First-principles data

Calculations on BiIn2Pt9 [P4/mmm, No. 123] with r2SCAN yield an interband ε2 at 0.5 eV of 21, an interband ε2 at 0.75 eV of 28, an interband ε2 at 1 eV of 33, an interband ε2 at 1.25 eV of 47, an interband ε2 at 1.5 eV of 46 and an interband ε2 at 2 eV of 40. With r2SCAN, we obtain for MgHfRhPt [F-43m] an interband ε2 at 3 eV of 9.5 and an interband ε2 at 5 eV of 11. With r2SCAN+rVV10, we obtain for CaLa3P4 [Pm-3m, No. 221] an interband ε2 at 0.5 eV of 13, an interband ε2 at 0.75 eV of 5.2, an interband ε2 at 1 eV of 5.4, an interband ε2 at 1.25 eV of 7.5, an interband ε2 at 1.5 eV of 6.3 and an interband ε2 at 2 eV of 4.8. Calculations on AlAu6Ba [P4/mmm, No. 123] with r2SCAN yield an interband ε2 at 0.5 eV of 77, an interband ε2 at 0.75 eV of 69, an interband ε2 at 1 eV of 37, an interband ε2 at 1.25 eV of 23, an interband ε2 at 1.5 eV of 15 and an interband ε2 at 2 eV of 9.6. Calculations on SiV2 [Pnma, No. 62] with r2SCAN yield an interband ε2 at 0.5 eV of 65, an interband ε2 at 0.75 eV of 53, an interband ε2 at 1 eV of 38, an interband ε2 at 1.25 eV of 35, an interband ε2 at 1.5 eV of 29 and an interband ε2 at 2 eV of 27. Calculations on Ca2Cu4Ga3Mg [P-4m2, No. 115] with r2SCAN yield an interband ε2 at 0.5 eV of 110, an interband ε2 at 0.75 eV of 38, an interband ε2 at 1 eV of 24, an interband ε2 at 1.25 eV of 22, an interband ε2 at 1.5 eV of 22 and an interband ε2 at 2 eV of 9.4. With r2SCAN, we obtain for LaLuO2 [R-3m, No. 166] an interband ε2 at 0.5 eV of 25, an interband ε2 at 0.75 eV of 37, an interband ε2 at 1 eV of 43, an interband ε2 at 1.25 eV of 33, an interband ε2 at 1.5 eV of 16 and an interband ε2 at 2 eV of 10. With r2SCAN, we obtain for InNb6Se5Te3 [P-6, No. 174] an interband ε2 at 0.5 eV of 0.99, an interband ε2 at 0.75 eV of 2.2, an interband ε2 at 1 eV of 12, an interband ε2 at 1.25 eV of 15, an interband ε2 at 1.5 eV of 14 and an interband ε2 at 2 eV of 16. Calculations on C49 HfSi2 [Cmcm] with r2SCAN yield an interband ε2 at 0.5 eV of 31, an interband ε2 at 0.75 eV of 30, an interband ε2 at 1 eV of 27, an interband ε2 at 1.25 eV of 25, an interband ε2 at 1.5 eV of 23 and an interband ε2 at 2 eV of 25. With r2SCAN, we obtain for Au6Hf2Rh [C2/m, No. 12] an interband ε2 at 0.5 eV of 40, an interband ε2 at 0.75 eV of 31, an interband ε2 at 1 eV of 26, an interband ε2 at 1.25 eV of 24, an interband ε2 at 1.5 eV of 22 and an interband ε2 at 2 eV of 22. Calculations on Ca4N2Sn3Sr3 [Cmmm, No. 65] with r2SCAN yield an interband ε2 at 3 eV of 11 and an interband ε2 at 5 eV of 5.6. Calculations on AgAuBiPd [F-43m, No. 216] with r2SCAN yield an interband ε2 at 3 eV of 15 and an interband ε2 at 5 eV of 5.3. With r2SCAN, we obtain for AsIn2Pd8 [Immm, No. 71] an interband ε2 at 0.5 eV of 81, an interband ε2 at 0.75 eV of 46, an interband ε2 at 1 eV of 31, an interband ε2 at 1.25 eV of 26, an interband ε2 at 1.5 eV of 23 and an interband ε2 at 2 eV of 16. Calculations on Au4Mn [Immm, No. 71] with r2SCAN yield an interband ε2 at 3 eV of 12 and an interband ε2 at 5 eV of 5.3. Calculations on MgScSe2 [P-3m1, No. 164] with r2SCAN yield an interband ε2 at 0.5 eV of 11, an interband ε2 at 0.75 eV of 28, an interband ε2 at 1 eV of 14, an interband ε2 at 1.25 eV of 8.8, an interband ε2 at 1.5 eV of 0.97 and an interband ε2 at 2 eV of 1.3. Calculations on Sr2Y2Ge2O [I4/mmm] with r2SCAN yield an interband ε2 at 0.5 eV of 15, an interband ε2 at 0.75 eV of 11, an interband ε2 at 1 eV of 9.8, an interband ε2 at 1.25 eV of 11, an interband ε2 at 1.5 eV of 10 and an interband ε2 at 2 eV of 11. With r2SCAN, we obtain for MoPd9Ag2 [P4/mmm] an interband ε2 at 3 eV of 14 and an interband ε2 at 5 eV of 5.4. With r2SCAN, we obtain for PdRu3Y4 [P4/mmm, No. 123] an interband ε2 at 0.5 eV of 47, an interband ε2 at 0.75 eV of 31, an interband ε2 at 1 eV of 29, an interband ε2 at 1.25 eV of 21, an interband ε2 at 1.5 eV of 17 and an interband ε2 at 2 eV of 11. With r2SCAN, we obtain for MgSi2Y [I41/amd, No. 141] an interband ε2 at 3 eV of 18 and an interband ε2 at 5 eV of 7.7. With r2SCAN, we obtain for Sc6SeSi2Te3 [C2/m, No. 12] an interband ε2 at 3 eV of 9.7 and an interband ε2 at 5 eV of 7.4. Calculations on Mg8NaSr3 [R3m, No. 160] with r2SCAN yield an interband ε2 at 3 eV of 5.1 and an interband ε2 at 5 eV of 1.7. Calculations on V5Mo3 [P4/mmm] with r2SCAN yield an interband ε2 at 0.5 eV of 96, an interband ε2 at 0.75 eV of 47, an interband ε2 at 1 eV of 34, an interband ε2 at 1.25 eV of 29, an interband ε2 at 1.5 eV of 30 and an interband ε2 at 2 eV of 28. Calculations on Al2Au2Nd [P4/nmm, No. 129] with r2SCAN yield an interband ε2 at 0.5 eV of 54, an interband ε2 at 0.75 eV of 30, an interband ε2 at 1 eV of 28, an interband ε2 at 1.25 eV of 27, an interband ε2 at 1.5 eV of 18 and an interband ε2 at 2 eV of 11. Calculations on Al4CoSi2Y2 [I4/mmm, No. 139] with r2SCAN yield an interband ε2 at 3 eV of 19 and an interband ε2 at 5 eV of 13.